Crystal, Space group, System, Functional, Remark, Result
GaInAl2N4, P4/mmm, at a pressure of 8 GPa, revPBE, doubtful, directional harmonic mean hole mass ⟨1/m_h*⟩⁻¹ 0.457 m_0
Fe4PtNi3, Cmmm, -, EAM (force field), -, lowest optical phonon frequency at Γ (imaginary shown as negative) 87.67 cm⁻¹
PbSiGe2, R3m, "(11-20) biaxial strain, ε = -1%", PET-OMAD-S (machine-learned potential), -, ΔE vs. the undeformed cell 1.326 meV per atom; avg. in-plane stress (+ = tension) -0.860 GPa
Al3SbAs2, P3m1, -, PBEsol, -, elastic constant C13 34.50 GPa; elastic constant C33 126.9 GPa; elastic constant C44 30.40 GPa
LFP (LiFePO4), Fdd2, -, PET-OMat-S (machine-learned potential), -, ΔE relative to Pnma 49.00 meV per atom
GeMn4O7, P63, -, r2SCAN, -, net spin moment 0.00 μB/atom
PZT 50/50 (Pb2ZrTiO6), P4/mmm, -, PBEsol, without LO-TO splitting, highest optical phonon frequency at Γ 794 cm⁻¹
zinc germanium nitride (ZnGeN2), R3m, -, PBE, -, isotropic shear modulus μ (Hill approximation) 73.46 GPa; Hill Young's modulus E_H 187.8 GPa; elastic constant C11 253.9 GPa; elastic constant C12 103.5 GPa; elastic constant C13 67.55 GPa; elastic constant C33 285.6 GPa